amorphous Si3N4 substrate covered with NH2 at 4.3 per nm² and NH at 4.3 per nm², etch step (*N)2SiF2 + HF(g) + H2O(g) → (*N)SiF3 + *NH + H2O(g) (HF breaking the Si-N back bond, with H2O as the proton's relay; once the site has reacted with 1 HF), at the Si that starts bonded to F at 1.59, F at 1.60, N at 1.71 and N at 1.73 Å, whose 1.71 Å bond breaks, 1.16 nm² cell by rev-vdW-DF2//r²SCAN+rVV10 (remark: not checked against measurements; a proton is already shared or passed in the adsorbed state; one patch of a glass that a learned potential made; one site of one small amorphous model; the surface is metastable, as it has a lower form) => E_coads (both molecules before reaction, negative when bound) -1.34 eV